Simulation summary

| Crystal | Symmetry | System | Method | Remark | Result |
|---|---|---|---|---|---|
| cubic ZrC | Fm-3m, no. 225 | vacancy-mediated migration of Cd, substitutional on the C site, paired with a C vacancy, chemical potentials limited by the elemental phases or spontaneous vacancy formation, competing compounds neglected | optB86b-vdW on r2SCAN geometries | the same calculation in r2SCAN missed its lab check; diffusion in real samples may be far faster | activation energy of diffusion with equilibrium vacancies (Zr-rich) 3.24 eV; activation energy of diffusion with equilibrium vacancies (C-rich) 4.43 eV |
| orthorhombic TiSi2 | Cmcm, no. 63 | vacancy-mediated migration of Ni, substituting for Si, with an Si vacancy partner, cell setting a < c < b, rich conditions bounded by the elemental phases or by spontaneous vacancy formation, other compounds neglected | optB86b-vdW on r2SCAN geometries | the same calculation in r2SCAN missed its lab check; diffusion in real samples may be far faster | activation energy of diffusion with equilibrium vacancies (Ti-rich) 1.49 eV; activation energy of diffusion with equilibrium vacancies (Si-rich) 2.34 eV |
| cubic RuTi | Pm-3m, no. 221 | vacancy-mediated migration of Sb, substitutional on the Ti site, paired with a Ti vacancy, chemical potentials limited by the elemental phases or spontaneous vacancy formation, competing compounds neglected | DFT-r2SCAN | this method missed its lab check; diffusion in real samples may be far faster | activation energy of diffusion with equilibrium vacancies (Ru-rich) 4.63 eV; activation energy of diffusion with equilibrium vacancies (Ti-rich) 6.32 eV |
| hexagonal ZrB2 | P6/mmm, no. 191 | vacancy-mediated migration of Pt, substitutional on the Zr site, paired with a Zr vacancy, chemical potentials limited by the elemental phases or spontaneous vacancy formation, competing compounds neglected | optB86b-vdW on r2SCAN geometries | the same calculation in r2SCAN missed its lab check; may not be converged with the cell's size; an upper bound; diffusion in real samples may be far faster | activation energy of diffusion with equilibrium vacancies (Zr-rich) 9.39 eV; activation energy of diffusion with equilibrium vacancies (B-rich) 6.23 eV |
| cubic Al | Fm-3m, no. 225 | vacancy-mediated migration of Ca, on the Al sublattice, in a pair with one Al vacancy | PBEsol on r2SCAN geometries | the same calculation in r2SCAN missed its lab check on differences between solutes | activation energy of diffusion with equilibrium vacancies 1.08 eV; activation energy of diffusion at a fixed vacancy concentration 0.38 eV |
| hexagonal NbN | P-6m2, no. 187 | vacancy-mediated migration of Li, substitutional on the Nb site, paired with a Nb vacancy, chemical potentials limited by the elemental phases or spontaneous vacancy formation, competing compounds neglected | RPBE on r2SCAN geometries | the same calculation in r2SCAN missed its lab check; diffusion in real samples may be far faster | activation energy of diffusion with equilibrium vacancies (Nb-rich) 4.50 eV; activation energy of diffusion with equilibrium vacancies (N-rich) 2.59 eV |
| Mo2C | Pbcn | Mg migration by the vacancy mechanism, on Mo's site, paired with a vacancy of Mo, axes a < c < b, rich limits set by the pure elements or spontaneous vacancies, ignoring other compounds | RPBE on r2SCAN geometries | the same calculation in r2SCAN missed its lab check; diffusion in real samples may be far faster | activation energy of diffusion with equilibrium vacancies (Mo-rich) 5.03 eV; activation energy of diffusion with equilibrium vacancies (C-rich) 4.76 eV |
| cubic NiSi2 | Fm-3m, no. 225 | vacancy-mediated migration of Sn, substitutional on the Si site, paired with a Si vacancy, chemical potentials limited by the elemental phases or spontaneous vacancy formation, competing compounds neglected | DFT-r2SCAN | this method missed its lab check; an upper bound; diffusion in real samples may be far faster | activation energy of diffusion with equilibrium vacancies (Ni-rich) 1.00 eV; activation energy of diffusion with equilibrium vacancies (Si-rich) 1.17 eV |
| cubic OsAl | Pm-3m, no. 221 | vacancy-mediated migration of Hf, substitutional on the Al site, paired with an Al vacancy, chemical potentials limited by the elemental phases or spontaneous vacancy formation, competing compounds neglected | RPBE on r2SCAN geometries | the same calculation in r2SCAN missed its lab check; diffusion in real samples may be far faster | activation energy of diffusion with equilibrium vacancies (Os-rich) 5.87 eV; activation energy of diffusion with equilibrium vacancies (Al-rich) 6.59 eV |
| hexagonal Ti2AlC | P63/mmc, no. 194 | vacancy-mediated migration of Cd, on the Al sublattice, in a pair with one Al vacancy | optB86b-vdW on r2SCAN geometries | the same calculation in r2SCAN missed its lab check; diffusion in real samples may be far faster | activation energy of diffusion with equilibrium vacancies (against bulk Al) 3.68 eV |
| cubic Mo3Si | Pm-3n, no. 223 | vacancy-mediated migration of Pt, substitutional on the Mo site, paired with a Mo vacancy, chemical potentials limited by the elemental phases or spontaneous vacancy formation, competing compounds neglected | optB86b-vdW on r2SCAN geometries | the same calculation in r2SCAN missed its lab check; an upper bound; diffusion in real samples may be far faster | activation energy of diffusion with equilibrium vacancies (Mo-rich) 3.79 eV; activation energy of diffusion with equilibrium vacancies (Si-rich) 3.38 eV |
| cubic Rh | Fm-3m, no. 225 | vacancy-mediated migration of Y, on the Rh sublattice, in a pair with one Rh vacancy | DFT-r2SCAN | this method missed its lab check on differences between solutes | activation energy of diffusion with equilibrium vacancies 3.14 eV; activation energy of diffusion at a fixed vacancy concentration 1.29 eV |
| trigonal Ni2Al3 | P-3m1, no. 164 | vacancy-mediated migration of Ca, substitutional on the Ni site, paired with a Ni vacancy, chemical potentials limited by the elemental phases or spontaneous vacancy formation, competing compounds neglected | optB86b-vdW on r2SCAN geometries | the same calculation in r2SCAN missed its lab check; an upper bound; diffusion in real samples may be far faster | activation energy of diffusion with equilibrium vacancies (Ni-rich) 2.77 eV; activation energy of diffusion with equilibrium vacancies (Al-rich) 1.23 eV |
| tetragonal Nb4N3 | I4/mmm, no. 139 | vacancy-mediated migration of Mo, substitutional on the Nb site, paired with a Nb vacancy, chemical potentials limited by the elemental phases or spontaneous vacancy formation, competing compounds neglected | DFT-r2SCAN | this method missed its lab check; diffusion in real samples may be far faster | activation energy of diffusion with equilibrium vacancies (Nb-rich) 5.16 eV; activation energy of diffusion with equilibrium vacancies (N-rich) 3.53 eV |
| cubic RhAl | Pm-3m, no. 221 | vacancy-mediated migration of Ga, substitutional on the Rh site, paired with a Rh vacancy, chemical potentials limited by the elemental phases or spontaneous vacancy formation, competing compounds neglected | PBEsol on r2SCAN geometries | the same calculation in r2SCAN missed its lab check; an upper bound; diffusion in real samples may be far faster | activation energy of diffusion with equilibrium vacancies (Rh-rich) 5.17 eV; activation energy of diffusion with equilibrium vacancies (Al-rich) 3.24 eV |
| RuAl | Pm-3m | Hf migration by the vacancy mechanism, starting from Hf on Ru's site and a vacancy of Ru, whose lowest pair has Hf moved to Al's site, rich limits set by the pure elements or spontaneous vacancies, ignoring other compounds | DFT-r2SCAN | this method missed its lab check; an upper bound; diffusion in real samples may be far faster | activation energy of diffusion with equilibrium vacancies (Ru-rich) 3.92 eV; activation energy of diffusion with equilibrium vacancies (Al-rich) 2.50 eV |
| tetragonal WSi2 | I4/mmm, no. 139 | vacancy-mediated migration of Hf, substitutional on the W site, paired with a W vacancy, chemical potentials limited by the elemental phases or spontaneous vacancy formation, competing compounds neglected | RPBE on r2SCAN geometries | the same calculation in r2SCAN missed its lab check; may not be converged with the cell's size; an upper bound; diffusion in real samples may be far faster | activation energy of diffusion with equilibrium vacancies (W-rich) 9.19 eV; activation energy of diffusion with equilibrium vacancies (Si-rich) 8.28 eV |
| hexagonal VN | P-6m2, no. 187 | vacancy-mediated migration of Cd, substitutional on the N site, paired with a N vacancy, chemical potentials limited by the elemental phases or spontaneous vacancy formation, competing compounds neglected | RPBE on r2SCAN geometries | the same calculation in r2SCAN missed its lab check; a structure wasn't relaxed in its final electronic state; an upper bound; diffusion in real samples may be far faster | activation energy of diffusion with equilibrium vacancies (V-rich) 3.13 eV; activation energy of diffusion with equilibrium vacancies (N-rich) 5.07 eV |
| orthorhombic RhSi | Pnma, no. 62 | vacancy-mediated migration of Ge, Si sublattice, paired with V_Si, lattice parameters b < a < c, rich limits at the elemental references or the onset of spontaneous vacancy formation, other compounds not considered | optB86b-vdW on r2SCAN geometries | the same calculation in r2SCAN missed its lab check; diffusion in real samples may be far faster | activation energy of diffusion with equilibrium vacancies (Rh-rich) 2.43 eV; activation energy of diffusion with equilibrium vacancies (Si-rich) 4.00 eV |
| cubic TiN | Fm-3m, no. 225 | vacancy-mediated migration of K, substitutional on the Ti site, paired with a Ti vacancy, chemical potentials limited by the elemental phases or spontaneous vacancy formation, competing compounds neglected | RPBE on r2SCAN geometries | the same calculation in r2SCAN missed its lab check; diffusion in real samples may be far faster | activation energy of diffusion with equilibrium vacancies (Ti-rich) 4.96 eV; activation energy of diffusion with equilibrium vacancies (N-rich) 3.19 eV |
| cubic CoSi2 | Fm-3m, no. 225 | vacancy-mediated migration of Fe, substitutional on the Co site, paired with a Co vacancy, chemical potentials limited by the elemental phases or spontaneous vacancy formation, competing compounds neglected | optB86b-vdW on r2SCAN geometries | the same calculation in r2SCAN missed its lab check; an upper bound; a lower path may be missing; diffusion in real samples may be far faster | activation energy of diffusion with equilibrium vacancies (Co-rich) 4.31 eV; activation energy of diffusion with equilibrium vacancies (Si-rich) 2.97 eV |
| orthorhombic IrSi | Pnma, no. 62 | vacancy-mediated migration of Ta, Ir sublattice, paired with V_Ir, lattice parameters b < a < c, rich limits at the elemental references or the onset of spontaneous vacancy formation, other compounds not considered | RPBE on r2SCAN geometries | the same calculation in r2SCAN missed its lab check; an upper bound; diffusion in real samples may be far faster | activation energy of diffusion with equilibrium vacancies (Ir-rich) 4.47 eV; activation energy of diffusion with equilibrium vacancies (Si-rich) 3.14 eV |
| hexagonal TaN | P-6m2, no. 187 | vacancy-mediated migration of Cd, substitutional on the N site, paired with a N vacancy, chemical potentials limited by the elemental phases or spontaneous vacancy formation, competing compounds neglected | optB86b-vdW on r2SCAN geometries | the same calculation in r2SCAN missed its lab check; may not be converged with the cell's size; a structure wasn't relaxed in its final electronic state; diffusion in real samples may be far faster | activation energy of diffusion with equilibrium vacancies (Ta-rich) 5.02 eV; activation energy of diffusion with equilibrium vacancies (N-rich) 7.69 eV |
| hexagonal MoC | P-6m2, no. 187 | vacancy-mediated migration of Cd, substitutional on the Mo site, paired with a Mo vacancy, chemical potentials limited by the elemental phases or spontaneous vacancy formation, competing compounds neglected | DFT-r2SCAN | this method missed its lab check; diffusion in real samples may be far faster | activation energy of diffusion with equilibrium vacancies (Mo-rich) 8.74 eV; activation energy of diffusion with equilibrium vacancies (C-rich) 8.31 eV |